First-principles data

formula & system & theory & remark & O 1s binding energy shift in the initial-state approximation, relative to the O mean in the pristine film [eV] & O 1s binding energy shift in the initial-state approximation, relative to the same atom without the defect [eV] \\
\hline
amorphous InGaZnO$_4$ cooled from the melt at 270 K/ps & O atom (bonded to 1 In and 3 Zn; 2.66 Å from the defect) at an O vacancy holding two H (charge 0; as two H on metals; the missing O was bonded to 2 In and 1 Ga; nearest metals Ga at 1.8 Å, In at 2.3 Å, Zn at 2.8 Å, In at 2.9 Å and Zn at 3.5 Å) & r2SCAN meta-GGA & not checked against measurements; a learned potential made the glass; includes a lasting rearrangement of the glass; with the core hole its sign may differ & -0.51 & -0.46 \\
amorphous indium gallium oxide with an atomic In:Ga ratio of 1:5 & O atom (bonded to 2 Ga; to 3 Ga without the defect; 3.54 Å from the defect) at interstitial H (charge +1; as a hydroxyl; nearest metals Ga at 2.3 Å, Ga at 2.4 Å, Ga at 2.5 Å, In at 3.1 Å and In at 3.2 Å) & r2SCAN meta-GGA & not checked against measurements; a learned potential made the glass; without the cell's charged background, about 0.2 eV higher per unit of positive charge; with the core hole its sign may differ & -0.41 & 0.09 \\